DFT results

At the r2SCAN level, olivine NaYGeO4 shows a field gradient Vzz (Ge) of 6.07 ×10²¹ V/m², a field gradient's asymmetry (Ge) of 0.97, a quadrupole coupling size (Ge) of 28.8 MHz and a highest NQR line (Ge) of 4.41 MHz.
At the r2SCAN level, FrSbBrF3 (P-1) shows a field gradient Vzz (Br) of -11.1 ×10²¹ V/m², a field gradient's asymmetry (Br) of 0.17, a quadrupole coupling size (Br) of 82.6 MHz and a highest NQR line (Br) of 41.5 MHz.
At the r2SCAN level, K2SrAcO4 (P2/m) shows a field gradient Vzz (Sr) of 6.93 ×10²¹ V/m², a field gradient's asymmetry (Sr) of 0.89, a quadrupole coupling size (Sr) of 51.1 MHz, a highest NQR line (Sr) of 7.94 MHz, a field gradient Vzz (Ac) of 54.7 ×10²¹ V/m² and a field gradient's asymmetry (Ac) of 0.90.
At the r2SCAN level, tetragonal VMo5Al2 (P-4m2, #115) shows a field gradient Vzz (V) of 2.45 ×10²¹ V/m², a field gradient's asymmetry (V) of 0.00, a quadrupole coupling size (V) of 3.08 MHz, a highest NQR line (V) of 0.661 MHz, a field gradient Vzz (Al) of 0.29 ×10²¹ V/m² and a field gradient's asymmetry (Al) of 0.81.
According to r2SCAN, Y2SiO5 (Pnma) has a field gradient Vzz (Si) of 4.37 ×10²¹ V/m² and a field gradient's asymmetry (Si) of 0.39.
At the r2SCAN+rVV10 level, orthorhombic Cs2AgP (Cmcm, #63) shows a field gradient Vzz (Cs) of -7.48 ×10²¹ V/m², a field gradient's asymmetry (Cs) of 0.08, a quadrupole coupling size (Cs) of 0.620 MHz, a highest NQR line (Cs) of 0.133 MHz, a field gradient Vzz (Ag) of -23.5 ×10²¹ V/m² and a field gradient's asymmetry (Ag) of 0.04.
At the r2SCAN level, Li2CdSiO4 (Pmn21) shows a field gradient Vzz (Li) of 0.032 ×10²¹ V/m², a field gradient's asymmetry (Li) of 0.04, a quadrupole coupling size (Li) of 0.030 MHz, a highest NQR line (Li) of 0.015 MHz, a field gradient Vzz (Cd) of -7.61 ×10²¹ V/m² and a field gradient's asymmetry (Cd) of 0.47.
At the r2SCAN level, tetragonal Hf2TiInC (P4/mmm, #123) shows a field gradient Vzz (C) of -0.50 ×10²¹ V/m² and a field gradient's asymmetry (C) of 0.00.